Calculated properties

amorphous InGaZnO4 (cooled at 3 K/ps), interstitial H (charge 0; as H on metal; nearest metals Zn at 1.8 Å, Zn at 1.9 Å, Ga at 2.5 Å, Zn at 2.8 Å and Ga at 3.2 Å) / r2SCAN meta-GGA (remark: not checked against measurements; a learned potential made the glass; the structure isn't a minimum in HSE06; this form is never the stable one in HSE06) / standard deviation σ of the entire In, Ga and H hyperfine pattern in ESR 15.7 mT / residual In, Ga and H hyperfine-induced ESR width without the dominant nucleus (SD of the full spectrum about its centre) 7.2 mT / spin participation ratio (as a fraction of a cell of about 170 atoms) 0.041